DFT results

Ti3Te (space group Pm-3n), +1% uniaxial strain along [001] by HSE06 → DOS within ~0.2 eV of EF 1.152 states/eV per atom, total energy per atom referenced to zero strain 0.138 meV/atom, uniaxial stress σ (positive in tension) -0.205 GPa
Be8CoIrAl2 (space group P-4m2), at 6 GPa by r²SCAN → hole conductivity effective mass (directional harmonic mean) 0.306 m₀, median optical transition energy 3.092 eV